First-principles data

non-crystalline In-Zn oxide of metal composition In:Zn = 1:1, In atom (bonded to 6 O; 2.34 Å from the defect) at interstitial H (charge +1; as a hydroxyl; nearest metals In at 2.3 Å, Zn at 2.5 Å, In at 2.6 Å, In at 2.6 Å and In at 2.9 Å) / r2SCAN (remark: not checked against measurements; a learned potential made the glass; without the cell's charged background, about 0.2 eV higher per unit of positive charge; with the core hole its sign may differ) / initial-state In 1s binding-energy shift (relative to its element's mean in the defect-free film) 0.16 eV / initial-state In 1s binding-energy shift (relative to the same atom without the defect) 0.04 eV
Mg-doped polar orthorhombic ZrO2 (Pca2₁) with Mg on 3.12% of cation sites and charge-compensating vacancies on 1.56% of O sites, (001)-oriented film at +3% biaxial strain, single Zr31MgO63 special quasirandom structure / r2SCAN+rVV10 / effective coordination number of Mg 5.0 / mean bond length of Mg 2.081 Å / effective coordination number of Zr 6.3 / mean bond length of Zr 2.152 Å / effective coordination number of O 3.2 / mean bond length of O 2.151 Å